{"compound": "first transition state in the aqueous cleavage of the Si-O bond of Si(OSiH3)2(CH3)-OSiH3 (a cluster model of a low-k organosilicate) by NH2O⁻", "system": "3 further explicit waters, etchant at 1 mol/L, associative path; at this point: Si-O forms", "method": "ωB97M-V/SMD//B3LYP-D4", "Si-O WBO (bond to leaving group)": 0.71, "central Si atomic charge (IAO) [e]": 1.79, "intrinsic atomic orbital (IAO) charge of the departing oxygen [e]": -1.00, "Si-O Wiberg bond order (forming bond)": 0.12}
{"compound": "second transition state in the aqueous cleavage of the Si-O bond of SiH2(OH)-OSiH3 (a cluster model of hydrogen silsesquioxane) by water (helped by H3PO4)", "system": "3 further explicit waters, etchant at 1 mol/L, associative path; at this point: Si-O breaks and 4 H transfers", "method": "ωB97M-V/SMD//B3LYP-D4", "Si-O WBO (bond to leaving group)": 0.43, "central Si atomic charge (IAO) [e]": 1.34, "intrinsic atomic orbital (IAO) charge of the departing oxygen [e]": -0.98}
{"compound": "the third transition state in the aqueous cleavage of the Si-O bond of Si(OSi(OH)3)2F-OSi(OH)3 (a cluster model of SiO2) by water (helped by H3PO4)", "system": "3 further explicit waters, etchant at 1 mol/L, associative path; at this point: H transfer", "method": "ωB97M-V/SMD//B3LYP-D4", "Si-O WBO (bond to leaving group)": 0.39, "central Si atomic charge (IAO) [e]": 1.94, "intrinsic atomic orbital (IAO) charge of the departing oxygen [e]": -0.92}
{"compound": "the intermediate in the aqueous cleavage of the Si-O bond of SiH-O at a corner of the cage Si4O6, whose other corners bear H (a cluster model of hydrogen silsesquioxane) by H3PO4", "system": "3 further explicit waters, etchant at 1 mol/L, associative path; at this point: adduct", "method": "ωB97M-V/SMD//B3LYP-D4", "Si-O WBO (bond to leaving group)": 0.62, "central Si atomic charge (IAO) [e]": 1.60, "intrinsic atomic orbital (IAO) charge of the departing oxygen [e]": -1.00}
{"compound": "transition state 2 for aqueous-phase rupture of the Si–O bond by H3PO4 plus H3O⁺ in a Si(OH)2F-OSiH3 cluster representing SiO2", "system": "3 further explicit waters, etchant at 1 mol/L, its parts already together, associative path; at this point: 2 H transfers", "method": "ωB97M-V/SMD//B3LYP-D4", "Si-O WBO (bond to leaving group)": 0.46, "central Si atomic charge (IAO) [e]": 1.93, "intrinsic atomic orbital (IAO) charge of the departing oxygen [e]": -0.92}
{"compound": "fourth intermediate in the aqueous cleavage of the Si-O bond of SiF3-OSi(OH)3 (a cluster model of SiO2) by water (helped by NH3)", "system": "3 further explicit waters, etchant at 1 mol/L, associative path; at this point: adduct", "method": "ωB97M-V/SMD//B3LYP-D4", "Si-O WBO (bond to leaving group)": 0.32, "central Si atomic charge (IAO) [e]": 1.94, "intrinsic atomic orbital (IAO) charge of the departing oxygen [e]": -0.86}
{"compound": "intermediate in the aqueous cleavage of the Si-O bond of Si(OH)3-OPO(OH)2 (a cluster model of phosphosilicate glass) by H3PO4", "system": "3 further explicit waters, etchant at 1 mol/L, associative path; at this point: adduct", "method": "ωB97M-V/SMD//B3LYP-D4", "Si-O WBO (bond to leaving group)": 0.59, "central Si atomic charge (IAO) [e]": 1.89, "intrinsic atomic orbital (IAO) charge of the departing oxygen [e]": -0.98}
{"compound": "the first intermediate in the aqueous cleavage of the Si-O bond of SiF3-OSiH3 (a cluster model of SiO2) by OH⁻", "system": "3 further explicit waters, etchant at 1 mol/L, associative path; at this point: adduct", "method": "ωB97M-V/SMD//B3LYP-D4", "Si-O WBO (bond to leaving group)": 0.64, "central Si atomic charge (IAO) [e]": 1.99, "intrinsic atomic orbital (IAO) charge of the departing oxygen [e]": -1.01}
{"compound": "first transition state in the aqueous cleavage of the Si-O bond of Si(NHSiH3)2(OH)-OSiH3 (a cluster model of silicon oxynitride) by H3PO4", "system": "3 further explicit waters, etchant at 1 mol/L, associative path; at this point: Si-O forms", "method": "ωB97M-V/SMD//B3LYP-D4", "Si-O WBO (bond to leaving group)": 0.63, "central Si atomic charge (IAO) [e]": 1.81, "intrinsic atomic orbital (IAO) charge of the departing oxygen [e]": -1.02, "Si-O Wiberg bond order (forming bond)": 0.24}
{"compound": "second transition state in the aqueous cleavage of the Si-O bond of SiF3-OPO(OH)2 (a cluster model of phosphosilicate glass) by HF", "system": "3 further explicit waters, etchant at 1 mol/L, associative path; at this point: Si-O forms", "method": "ωB97M-V/SMD//B3LYP-D4", "Si-O WBO (bond to leaving group)": 0.59, "central Si atomic charge (IAO) [e]": 2.05, "intrinsic atomic orbital (IAO) charge of the departing oxygen [e]": -0.97, "Si-O Wiberg bond order (forming bond)": 0.05}
{"compound": "third transition state in the aqueous cleavage of the Si-O bond of Si(OSiH3)2F-OSiH3 (a cluster model of SiO2) by water (helped by NH4⁺)", "system": "3 further explicit waters, etchant at 1 mol/L, associative path; at this point: H transfer", "method": "ωB97M-V/SMD//B3LYP-D4", "Si-O WBO (bond to leaving group)": 0.44, "central Si atomic charge (IAO) [e]": 1.90, "intrinsic atomic orbital (IAO) charge of the departing oxygen [e]": -0.92}
{"compound": "the third intermediate in the aqueous cleavage of the Si-O bond of Si(NH2)2(OH)-OSiH3 (a cluster model of silicon oxynitride) by HF with H3O⁺", "system": "3 further explicit waters, etchant at 1 mol/L, its parts already together, associative path; at this point: adduct", "method": "ωB97M-V/SMD//B3LYP-D4", "Si-O WBO (bond to leaving group)": 0.59, "central Si atomic charge (IAO) [e]": 1.85, "intrinsic atomic orbital (IAO) charge of the departing oxygen [e]": -1.04, "Wiberg bond index (WBI) for the new Si-F bond": 0.51}
{"compound": "the intermediate in the aqueous cleavage of the Si-O bond of Si(OH)3-OSi(OSiH3)3 (a cluster model of SiO2) by F⁻", "system": "3 further explicit waters, etchant at 1 mol/L, associative path; at this point: adduct", "method": "ωB97M-V/SMD//B3LYP-D4", "Si-O WBO (bond to leaving group)": 0.54, "central Si atomic charge (IAO) [e]": 1.90, "intrinsic atomic orbital (IAO) charge of the departing oxygen [e]": -1.03, "Wiberg bond index (WBI) for the new Si-F bond": 0.47}
{"compound": "second intermediate in the aqueous cleavage of the Si-O bond of SiF3-OGe(OH)3 (a cluster model of SiGe's oxide) by H3PO4", "system": "3 further explicit waters, etchant at 1 mol/L, associative path; at this point: adduct", "method": "ωB97M-V/SMD//B3LYP-D4", "Si-O WBO (bond to leaving group)": 0.58, "central Si atomic charge (IAO) [e]": 1.96, "intrinsic atomic orbital (IAO) charge of the departing oxygen [e]": -0.98}
{"compound": "first transition state for hydrolysis of the Si-O bond of the SiO2 cluster model Si(OSiH3)2(OCH3)-OSiH3 in aqueous solution", "system": "3 further explicit waters, in pure water, associative path; at this point: Si-O forms", "method": "ωB97M-V/SMD//B3LYP-D4", "Si-O WBO (bond to leaving group)": 0.72, "central Si atomic charge (IAO) [e]": 1.88, "intrinsic atomic orbital (IAO) charge of the departing oxygen [e]": -1.01, "Si-O Wiberg bond order (forming bond)": 0.24}
{"compound": "the transition state in the aqueous cleavage of the Si-O bond of Si(CH3)(OH)2-OSiH3 (a cluster model of a low-k organosilicate) by water (helped by HF)", "system": "3 further explicit waters, etchant at 1 mol/L, direct path with no adduct; at this point: Si-O forms, Si-O breaks and 5 H transfers", "method": "ωB97M-V/SMD//B3LYP-D4", "Si-O WBO (bond to leaving group)": 0.43, "central Si atomic charge (IAO) [e]": 1.77, "intrinsic atomic orbital (IAO) charge of the departing oxygen [e]": -0.95, "Si-O Wiberg bond order (forming bond)": 0.49}
{"compound": "first intermediate in the aqueous cleavage of the Si-O bond of Si(OSiH3)3-OSiH3 (a cluster model of SiO2) by acid hydrolysis with H3O⁺", "system": "3 further explicit waters, etchant at 1 mol/L, associative path; at this point: adduct", "method": "ωB97M-V/SMD//B3LYP-D4", "Si-O WBO (bond to leaving group)": 0.70, "central Si atomic charge (IAO) [e]": 1.87, "intrinsic atomic orbital (IAO) charge of the departing oxygen [e]": -1.00}
{"compound": "second intermediate in the aqueous cleavage of the Si-O bond of Si(OH)2F-OSi(OH)3 (a cluster model of SiO2) by two HF", "system": "3 further explicit waters, etchant at 1 mol/L, its parts already together, associative path; at this point: adduct", "method": "ωB97M-V/SMD//B3LYP-D4", "Si-O WBO (bond to leaving group)": 0.37, "central Si atomic charge (IAO) [e]": 1.99, "intrinsic atomic orbital (IAO) charge of the departing oxygen [e]": -0.88}
{"compound": "first intermediate in the aqueous cleavage of the Si-O bond of SiF3-OSi(CH3)3 (a cluster model of a silylated oxide or low-k film) by HF with H3O⁺", "system": "3 further explicit waters, etchant at 1 mol/L, its parts already together, associative path; at this point: adduct", "method": "ωB97M-V/SMD//B3LYP-D4", "Si-O WBO (bond to leaving group)": 0.67, "central Si atomic charge (IAO) [e]": 2.05, "intrinsic atomic orbital (IAO) charge of the departing oxygen [e]": -0.97}
{"compound": "the second transition state in the aqueous cleavage of the Si-O bond of Si(OH)2-O in the ring Si(OH)2O(SiH2O)2 (a cluster model of strained SiO2) by acid hydrolysis with H3O⁺", "system": "3 further explicit waters, etchant at 1 mol/L, associative path; at this point: H transfer", "method": "ωB97M-V/SMD//B3LYP-D4", "Si-O WBO (bond to leaving group)": 0.43, "central Si atomic charge (IAO) [e]": 1.89, "intrinsic atomic orbital (IAO) charge of the departing oxygen [e]": -0.90}
{"compound": "first transition state in the aqueous cleavage of the Si-O bond of Si(OH)3-OH by H2F3⁻", "system": "3 further explicit waters, etchant at 1 mol/L, associative path; at this point: Si-F forms and H transfer", "method": "ωB97M-V/SMD//B3LYP-D4", "Si-O WBO (bond to leaving group)": 0.60, "central Si atomic charge (IAO) [e]": 1.91, "intrinsic atomic orbital (IAO) charge of the departing oxygen [e]": -0.85, "Si-F Wiberg bond order (forming bond)": 0.22}
{"compound": "the third transition state in the aqueous cleavage of the Si-O bond of SiF3-OSO2OH (a cluster model of SiO2 in sulfuric acid) by H3PO4", "system": "3 further explicit waters, etchant at 1 mol/L, associative path; at this point: Si-O breaks and H transfer", "method": "ωB97M-V/SMD//B3LYP-D4", "Si-O WBO (bond to leaving group)": 0.39, "central Si atomic charge (IAO) [e]": 1.97, "intrinsic atomic orbital (IAO) charge of the departing oxygen [e]": -0.86}
{"compound": "the third intermediate in the aqueous cleavage of the Si-O bond of SiF3-OH by water", "system": "3 further explicit waters, in pure water, associative path; at this point: adduct", "method": "ωB97M-V/SMD//B3LYP-D4", "Si-O WBO (bond to leaving group)": 0.55, "central Si atomic charge (IAO) [e]": 2.03, "intrinsic atomic orbital (IAO) charge of the departing oxygen [e]": -0.73}
{"compound": "first transition state in the aqueous cleavage of the Si-O bond of Si(OH)2F-OSiH3 (a cluster model of SiO2) by acid hydrolysis with H3O⁺", "system": "1 further explicit water, etchant at 1 mol/L, associative path; at this point: Si-O forms and H transfer", "method": "ωB97M-V/SMD//B3LYP-D4", "Si-O WBO (bond to leaving group)": 0.51, "central Si atomic charge (IAO) [e]": 1.96, "intrinsic atomic orbital (IAO) charge of the departing oxygen [e]": -0.89, "Si-O Wiberg bond order (forming bond)": 0.32}